According to r²SCAN, NbO$_{4}$Zr [#109] has a ferromagnetic stabilization energy relative to the lowest competing magnetic order of 21 meV per magnetic atom.

At the r²SCAN level, Cu2Al2O5 [C2/m] shows a ferromagnetic stabilization energy relative to the lowest competing magnetic order of -20.4 meV per magnetic atom.

According to r2SCAN+U, iron molybdenum oxide (FeMoO3) [P-1] (remark: the magnetic order is undecided) has a ferromagnetic stabilization energy relative to the lowest competing magnetic order of -72 meV per magnetic atom.

At the r2SCAN+rVV10 level, IrWO5 [P-1] (remark: the magnetic order is undecided) shows a ferromagnetic stabilization energy relative to the lowest competing magnetic order of 0.0 meV per magnetic atom.

At the r²SCAN level, MgNiFeRuO6 [R3] shows a ferromagnetic stabilization energy relative to the lowest competing magnetic order of -171 meV per magnetic atom.

According to r²SCAN, DyFeO$_{3}$ [#161] (remark: 4f moments left out) has a ferromagnetic stabilization energy relative to the lowest competing magnetic order of -284 meV per magnetic atom.

At the r²SCAN level, Al$_{2}$AsCo$_{2}$GaMn$_{2}$Sr [#99] shows a ferromagnetic stabilization energy relative to the lowest competing magnetic order of -96 meV per magnetic atom.

According to r2SCAN+U, Fe$_{21}$Ga$_{7}$O$_{40}$ [#5] has a ferromagnetic stabilization energy relative to the lowest competing magnetic order of -158 meV per magnetic atom.

At the r²SCAN level, Mn$_{3}$NiSi$_{4}$ [#4] shows a ferromagnetic stabilization energy relative to the lowest competing magnetic order of -11 meV per magnetic atom.

At the r²SCAN level, Al$_{6}$MgNi$_{4}$O$_{16}$Si [#122] shows a ferromagnetic stabilization energy relative to the lowest competing magnetic order of -5 meV per magnetic atom.

At the r2SCAN+U level, CoFe2In3AlO10 [R3m] shows a ferromagnetic stabilization energy relative to the lowest competing magnetic order of -152 meV per magnetic atom.

At the r2SCAN+U level, FeO$_{8}$ScZn$_{5}$ [#160] shows a ferromagnetic stabilization energy relative to the lowest competing magnetic order of -235 meV per magnetic atom.

According to r2SCAN+U, VOF [P-1] (remark: the magnetic order is undecided) has a ferromagnetic stabilization energy relative to the lowest competing magnetic order of -49 meV per magnetic atom.

At the r2SCAN+U level, BeMn$_{3}$O$_{4}$ [#121] shows a ferromagnetic stabilization energy relative to the lowest competing magnetic order of -189 meV per magnetic atom.

At the r2SCAN+U level, LiNiO$_{2}$ [#141] shows a ferromagnetic stabilization energy relative to the lowest competing magnetic order of -6.9 meV per magnetic atom.

According to r2SCAN+rVV10, BrCrS [#164] (remark: the magnetic order is undecided) has a ferromagnetic stabilization energy relative to the lowest competing magnetic order of 0.0 meV per magnetic atom.

At the r2SCAN+U level, cerium copper oxide (CeCu2O4) [I41/a] shows a ferromagnetic stabilization energy relative to the lowest competing magnetic order of -10 meV per magnetic atom.

According to r2SCAN+U, FeO [C2/c] has a ferromagnetic stabilization energy relative to the lowest competing magnetic order of -54.1 meV per magnetic atom.

At the r2SCAN+U level, GaInNi$_{2}$O$_{5}$ [#2] shows a ferromagnetic stabilization energy relative to the lowest competing magnetic order of -48 meV per magnetic atom.

According to r2SCAN+rVV10, ISV [#12] (remark: the magnetic order is undecided) has a ferromagnetic stabilization energy relative to the lowest competing magnetic order of 1 meV per magnetic atom.

According to r²SCAN, Al$_{3}$Fe$_{2}$Pd [#47] has a ferromagnetic stabilization energy relative to the lowest competing magnetic order of -34 meV per magnetic atom.

According to r²SCAN, MnS [#72] has a ferromagnetic stabilization energy relative to the lowest competing magnetic order of -162 meV per magnetic atom.

According to r²SCAN, Mn$_{2}$O$_{6}$Tc [#162] has a ferromagnetic stabilization energy relative to the lowest competing magnetic order of -88 meV per magnetic atom.

According to r²SCAN, MgFe2Ir4Al [P4/mmm] has a ferromagnetic stabilization energy relative to the lowest competing magnetic order of 164 meV per magnetic atom.